RPA@PBEsol//r2SCAN+rVV10 gives HCl on chlorine-terminated monoclinic HfO$_{2}$($\bar{1}$11) with terminal and bridging Cl densities of 2.3 and 6.9 per nm² (associative (non-dissociative) adsorption at 0.76 nm⁻²) (remark: not checked against measurements) an adsorption energy (negative if bound) of -0.20 eV.
binary-encounter-Bethe (BEB) theory on Hartree-Fock orbitals with an ωB97M-V threshold predicts that gaseous CBrI (name: bromoiodomethylene) (remark: not checked against measurements) has a total electron-impact ionization cross section at 10 eV of 0.168 Å², a total electron-impact ionization cross section at 12 eV of 0.969 Å², a total electron-impact ionization cross section at 15 eV of 2.66 Å², a total electron-impact ionization cross section at 20 eV of 5.40 Å², a total electron-impact ionization cross section at 30 eV of 8.60 Å² and a total electron-impact ionization cross section at 50 eV of 10.7 Å².
ωB97M-V//PBE0-D3(BJ) predicts that the gas-phase reaction LaCp3(C2H4) → LaCp3 + C2H4 (remark: not checked against measurements) has a bond dissociation enthalpy at 298 K of 37.6 kJ/mol, a Gibbs energy of reaction at 298 K and 1 bar of -1 kJ/mol, a Gibbs energy of reaction at 500 K and 1 bar of -28 kJ/mol and a Gibbs energy of reaction at 700 K and 1 bar of -55 kJ/mol.
HSE06 gives nitrogen vacancy near the Si$_{2}$N$_{2}$O/Si(001) interface (d = 1.7 Å from interface 2 into a-Si$_{2}$N$_{2}$O, local coordination 3 × Si) (remark: one site in one model; this method missed its lab check; includes rebonding) a mass-weighted displacement ΔQ between the charge states (0/-1) of 9.1 amu^½ Å.
r²SCAN gives a Zn atom (bonded to 4 O and 1 H; to 5 O without the defect; 1.83 Å from the defect) at an O vacancy holding two H (charge +2; as one H on metal and a hydroxyl; the missing O was bonded to 1 In, 1 Ga and 1 Zn; nearest metals Zn at 1.9 Å, Ga at 2.0 Å, In at 2.5 Å, Ga at 2.7 Å and Ga at 3.1 Å) in InGaZnO$_{4}$ (amorphous) (remark: not checked against measurements; a learned potential made the glass; without the cell's charged background, about 0.2 eV higher per unit of positive charge; with the core hole its sign may differ) an initial-state Zn 1s binding-energy shift (relative to its element's mean in the defect-free film) of 0.60 eV and an initial-state Zn 1s binding-energy shift (relative to the same atom without the defect) of 0.47 eV.
optB88-vdW//r2SCAN+rVV10 predicts that (diethylamino)trimethylsilane adsorbed on bare Mo(110) surface (1.12 nm² of surface per supercell) (remark: not checked against measurements) has a molecular adsorption energy (negative if bound) of -1.03 eV.
transition-state theory on HSE06-D3(BJ)//r2SCAN+rVV10 gives 1-octanethiol adsorbed on amorphous Si3N4 with 4.3 NH2 and 4.3 NH per nm² (2.33 nm² cell, gas at 10 Pa) (remark: not checked against measurements; one patch of a glass that a learned potential made; the slab has a lower form) a log10 of the equilibrium fractional coverage by the intact molecule, ignoring reactions (250 °C) of -4.4.
r2SCAN+rVV10 predicts that RuO4 adsorbed on bare tetragonal W2N(001), of the β-Mo2N type (1.46 nm² of surface per supercell) (remark: the slab has a lower form) has a change in the cell's dipole moment on adsorption (positive if its positive end points outward) of -0.51 e Å, a change in work function on adsorption of 0.61 eV, a zero-point correction to the adsorption energy of 0.03 eV and a harmonic entropy of adsorption (250 °C, 1 bar) of -198 J/(mol K).
r2SCAN+rVV10 predicts that a free-standing (110) film of 8 cation layers cut from polar orthorhombic (Pca21) Hf0.5Zr0.5O2 (polar axis c, Hf and Zr in alternate planes, with 1 HF taken up on each face per 37 Å² cell) (remark: not checked against measurements) has a surface stress along the cell's 5.06 Å edge (positive if tensile) of -1.77 N/m, a surface stress perpendicular to the cell's 5.06 Å edge (positive if tensile) of 0.71 N/m and a magnitude of the shear surface stress along the cell's 5.06 Å edge of 0.01 N/m.
PBE0-D3(BJ)/SMD//B3LYP-D4 gives the aqueous cleavage of the Si-O bond of Si(C3H7)(OH)2-OSiH3 (a cluster model of a low-k film or a silane's monolayer) by F⁻ (explicit solvation by 3 further H2O, 1 mol dm⁻³ etchant, by an associative mechanism) (remark: this method missed its lab check; the change with temperature is unreliable) a log10 of the Eyring rate per bond in s⁻¹ (80 °C, 1 mol/L of etchant) of 0.6.
r²SCAN predicts that an O atom (bonded to 1 In, 1 Ga and 1 Zn; to 1 In, 1 Ga and 2 Zn without the defect; 1.61 Å from the defect) at interstitial H (charge +1; as a hydroxyl; nearest metals Zn at 2.2 Å, Zn at 2.4 Å, Ga at 2.4 Å, Zn at 2.5 Å and Zn at 2.5 Å) in non-crystalline In–Ga–Zn oxide with [In]:[Ga]:[Zn] = 1:3:2 (remark: not checked against measurements; a learned potential made the glass; without the cell's charged background, about 0.2 eV higher per unit of positive charge; with the core hole its sign may differ) has an initial-state O 1s binding-energy shift (relative to its element's mean in the defect-free film) of -0.08 eV and an initial-state O 1s binding-energy shift (relative to the same atom without the defect) of -0.51 eV.
DD-PBE0 on HSE06 geometries gives a Cr$_{\mathrm{Ga}}$ center in monoclinic Ga$_{2}$O$_{3}$ (q = +2, S = 1/2, 4-fold coordinated Ga site with a mean O–Ga distance of 1.84 Å, approximate Cs symmetry) a net spin on all the Cr atoms of 1.00 electrons, a net spin on all the Ga atoms of 0.02 electrons and a net spin on all the O atoms of -0.03 electrons.
ωB97M-V//ωB97X-D3(BJ) predicts that Cl atom elimination from NbCl$_{5}$(AsH$_{3}$) upon gas-phase electron capture to leave the NbCl$_{4}$(AsH$_{3}$)⁻ anion (remark: not checked against measurements; far from the other functionals) has a thermochemical threshold energy at 0 K of 0.09 eV.
HISS predicts that a Si dangling bond (backed by three Si) with added OH near the interface of HfO2 on Si(001) (0.6 Å beneath the top (001) surface of Si in contact with HfO$_{2}$, interface 1) (remark: one site in one model; the site was built around H, so may be tight; a lower structure may be missing; not checked against measurements) has a binding energy (positive if bound) relative to a free OH radical (charge 0 before and after) of 4.37 eV, a binding energy (positive if bound) relative to a free OH radical (Fermi level at mid-gap of Si) of 4.37 eV and a binding energy (positive if bound) relative to a free OH radical (Fermi level at the CBM of Si) of 4.15 eV.
r2SCAN+rVV10 predicts that Ta substituting for Mo adjacent to V_Se in free-standing monolayer 2H-MoSe$_{2}$ (remark: such values missed their lab check) has a transition level above valence band (0/-1) of 0.46 eV, a transition level below conduction band (0/-1) of 1.11 eV, a transition level relative to the vacuum level (0/-1) of -5.12 eV, a transition level above valence band (-1/-2) of 2.21 eV, a transition level below conduction band (-1/-2) of -0.64 eV and a transition level relative to the vacuum level (-1/-2) of -3.37 eV.
r2SCAN+rVV10//rev-vdW-DF2 gives the reaction Mo(NH3)Cl3* → Mo(NH3)Cl2* + Cl* on Mo/N-terminated β-Mo2N(001) (remark: this method puts whole depositions too far uphill) a reaction energy (each species adsorbed separately) of -0.23 eV.
PBEsol + Boltzmann transport with a constant relaxation time gives delta′-Al$_{3}$Li (relaxed using the r2SCAN functional) (remark: the same calculation in r2SCAN missed its lab check on Hall coefficients for a constant mean free path; the mean Hall coefficient's sign depends on the scattering that is assumed) an ordinary weak-field Hall coefficient at 295 K (negative if electron-like) of 0.235 ×10⁻¹⁰ m³/C.
r2SCAN+rVV10 predicts that an N atom (in C6H18HfN3; bonded to 2 C and Hf, and to Ti of the surface; one of 2 alike) of the adsorbed product of the step Hf(NMe2)4 → Hf(NMe2)3* + NMe2* on clean anatase TiO$_{2}$(101) (coverage = 0.86/nm2) (remark: the product may have lower forms) has a bond length N-C of 1.46 Å, a bond length N-Hf of 2.25 Å, a bond length N-Ti (to the surface) of 2.13 Å and a height above the adsorbate-free surface's top heavy atom of 1.4 Å.
LAK ΔSCF on r2SCAN geometries gives a Hf atom (bonded to 5 O at 2.00 to 2.14 Å and 1 F at 2.06 Å; bonded to the added F; 3.1 Å into the amorphous HfO2 from the electrode's outer plane) at interstitial F (2.5 Å into the amorphous HfO2 from the electrode's outer plane) in a stack of TiN(001)–amorphous HfO$_{2}$–TiN(001) junction with O added at an areal density of 5.2 nm⁻² (remark: atoms' shifts narrowly missed their lab check; one small model of the interface; the stack has a lower, rebuilt form; includes a wider rearrangement of the stack; atoms move off their sites; the oxide's binding energies are probably too high) a difference of the Hf 4f binding energy from that of gaseous HfF4 (the solid's counted from the Fermi level, and the gas's from the vacuum level) of -8.75 eV.
r2SCAN+rVV10//rev-vdW-DF2 predicts that Ti(HN(CH3)2)N adsorbed on N/Ti-terminated TiN(100) (remark: the same calculation in rev-vdW-DF2 missed its lab check) has a formation energy (against Ti(s), CH4(g), NH3(g) and H2(g)) of 1.72 eV.
r²SCAN gives monoclinic (P21/c) ZrO2 with Lu on 3.12% of the cation sites and Ta on 3.12% of the cation sites (stress-free, one quasi-random Zr30LuTaO64 cell) (remark: not checked against measurements) an energy relative to the polar Pca21 phase of -48.9 meV per formula unit.
r2SCAN+rVV10//rev-vdW-DF2 gives HCO* -> CH* + O* on δ-Ni$_{2}$Si(100) with Ni termination, in the b < a < c setting (remark: not checked against measurements) a reaction energy (each species adsorbed separately) of -0.25 eV.
ωB97M-V/SMD//B3LYP-D4 predicts that the second intermediate in the aqueous cleavage of the Si-Ge bond of SiF3-GeH3 (a cluster model of SiGe) by HF (3 further explicit waters, etchant at 1 mol/L, associative path; at this point: with the bond broken and a new group on the center) has an intrinsic atomic orbital charge on the central Si of 2.20 e and an intrinsic atomic orbital charge on the leaving Ge of -0.33 e.
BEEF-vdW + harmonic transition-state theory on rescaled rev-vdW-DF2 geometries and vibrations gives C migration toward the interior of θ-CuAl$_{2}$ at its Al-terminated (001) surface (C areal density 1.4 nm⁻², from the energetically preferred site in the top 2.15 Å to that 2.15–4.3 Å below the surface) (remark: not checked against measurements) a log10 of the rate constant in s⁻¹ (200 °C) of 8.4, a log10 of the rate constant in s⁻¹ (300 °C) of 9.2 and a log10 of the rate constant in s⁻¹ (400 °C) of 9.8.